Simulation summary

According to PET-MAD-S 1.6 (machine-learned potential), wurtzite gallium(III) phosphide has a total energy per atom referenced to the zinc-blende (B3) structure of 7.94 meV atom⁻¹.

At the DFT-PBE level, rocksalt aluminum antimonide in No. 225 (remark: doubtful: it includes the strain energy of another functional's geometry) shows a total energy per atom referenced to the zinc-blende (B3) structure of 233.1 meV atom⁻¹.